Calculated properties

Task: estimate the the study of a defect in DD-RSH-CAM (with r²SCAN's lattice and size correction) result for interstitial H in BeIn2SiO6 (P21/c).
Answer: interstitial H donor level below the CBM (DD-RSH-CAM) 0.05 eV, distance of the deepest charge transition level from the closer band edge, calculated with DD-RSH-CAM 0.05 eV and E$_f$(H_i⁺) at the VBM (DD-RSH-CAM, relative to H$_2$ gas) -3.99 eV